crystal & case & functional & remark & result \\
\hline
dehydrated amorphous SiO$_{2}$ with strained, exposed Si sites and 1.4 free OH/nm² & surface O atom (bonded to Si, and to Ta of the adsorbate; 0.9 Å below the adsorbate-free surface's top heavy atom) beside intact adsorbed TaCl5, surface coverage 0.69 nm⁻² & r²SCAN on r²SCAN+rVV10 geometries & one small patch, and a learned potential made the glass; the surface is metastable, as it has a lower form; at best metastable, as a reacted form is lower; a bond of the surface opens & Bader atomic charge q(O) in the electronic ground state -1.43 e; Bader charge on core-ionised O, counting the hole's positive charge -0.85 e \\
monoclinic HfO$_{2}$ & Se-for-O substitution, defect charge +2, O site with CN = 3, host d(O–Hf) = 2.04–2.14 Å & r²SCAN & - & Bader charge on a single O atom at 4.2 Å from the defect centre -1.33 e; Bader charge on a single O atom at 4.3 Å from the defect centre -1.33 e \\